crystal & system & functional & remark & result \\
\hline
clean W(110) surface & reaction [C6H5N]H* + Al(iBu)3 → [C6H5N]Al(iBu)2* + isobutane (Al(iBu)3 = triisobutylaluminium) at a full inhibitor layer of aniline (bound by aniline → C6H6N* + ½ H2; 2.7 per nm²), 1.48 nm² supercell & rev-vdW-DF2//r2SCAN+rVV10 & not checked against measurements & transition-state level, with the zero of energy at the separated reactants -0.08 eV; Ea from the adsorbed state 1.10 eV; ΔEr for forming the adsorbed products from the non-interacting reactants -1.73 eV; overall reaction energy, separated reactants to separated products -1.25 eV \\
a-HfO2 (6.7 OH/nm²) & reaction [C6H5O3P]H* + Hf(NMe2)4 → [C6H5O3P]Hf(NMe2)3* + HNMe2 (Hf(NMe2)4 = tetrakis(dimethylamido)hafnium) at a full inhibitor layer of phenylphosphonic acid (bound by PhPO3H2 + OH* → PC6H5O3* + H* + H2O; 3.3 per nm²), 1.19 nm² supercell & rev-vdW-DF2//r2SCAN+rVV10 & not checked against measurements; one patch of a glass that a learned potential made; the top may be a constrained point on the way into the layer & transition-state level, with the zero of energy at the separated reactants 0.31 eV \\